Formula  Case  Theory  Remark  Ga 2p3/2 CLS relative to the substrate component [eV]
amorphous InGaZnO4 with 6.9 OH per nm²  surface Ga atom (bonded to 4 O, and to S of the adsorbate; 2.4 Å below the adsorbate-free surface's top heavy atom) beside intact adsorbed EtSH, coverage 0.86 per nm²  HSE06 ΔSCF on r2SCAN+rVV10 geometries  its lab check passed, but had no case like this; one small patch, and a learned potential made the glass; the surface is metastable, as it has a lower form  0.51